Simulation summary

A-type lanthanum oxide, oxygen-site nitrogen neighboring lanthanum-site zirconium, charge 0, at a 4-fold site of O, C3v symmetry, atom: the defect's N, with 1 Zr, 3 La and 3 O as neighbours | r2SCAN | highest local vibrational mode (LVM) frequency with only this atom allowed to move: 651 cm⁻¹ | single-atom vibrational frequency along the axis of intermediate stiffness with all other atoms frozen: 486 cm⁻¹ | single-atom vibrational frequency in the softest direction with all other atoms frozen: 485 cm⁻¹
alpha-alumina, aluminum-site lanthanum neighboring aluminum-site silicon, charge -1, C1 symmetry, atom: the defect's Si, with 3 O as neighbours | HSE06 at r²SCAN's lattice | highest local vibrational mode (LVM) frequency with only this atom allowed to move: 603 cm⁻¹
magnesium oxide, magnesium-site titanium neighboring the hydrogen interstitial, charge -1, C3v symmetry, atom: the defect's H, with 1 Ti, 3 Mg and 4 O as neighbours | r2SCAN | highest local vibrational mode (LVM) frequency with only this atom allowed to move: 1960 cm⁻¹ | single-atom vibrational frequency along the axis of intermediate stiffness with all other atoms frozen: 1597 cm⁻¹ | single-atom vibrational frequency in the softest direction with all other atoms frozen: 1596 cm⁻¹
rhombohedral lanthanum aluminate, hydrogen interstitial neighboring the hydrogen interstitial, charge +2, Ci symmetry, atom: one of the defect's two H, with 1 O and 2 La as neighbours | r2SCAN | highest local vibrational mode (LVM) frequency with only this atom allowed to move: 3316 cm⁻¹ | single-atom vibrational frequency along the axis of intermediate stiffness with all other atoms frozen: 1132 cm⁻¹ | single-atom vibrational frequency in the softest direction with all other atoms frozen: 707 cm⁻¹
gallium arsenide, arsenic-site nitrogen neighboring the hydrogen interstitial, charge 0, C3v symmetry, atom: the defect's N, with 1 H and 3 Ga as neighbours | r2SCAN | highest local vibrational mode (LVM) frequency with only this atom allowed to move: 836 cm⁻¹ | single-atom vibrational frequency along the axis of intermediate stiffness with all other atoms frozen: 475 cm⁻¹ | single-atom vibrational frequency in the softest direction with all other atoms frozen: 475 cm⁻¹
4H-silicon carbide, carbon self-interstitial neighboring the oxygen interstitial, 4H polytype, charge -1, Cs symmetry, atom: the defect's O, with 1 C and 3 Si as neighbours | r2SCAN | highest local vibrational mode (LVM) frequency with only this atom allowed to move: 760 cm⁻¹ | single-atom vibrational frequency along the axis of intermediate stiffness with all other atoms frozen: 580 cm⁻¹ | single-atom vibrational frequency in the softest direction with all other atoms frozen: 560 cm⁻¹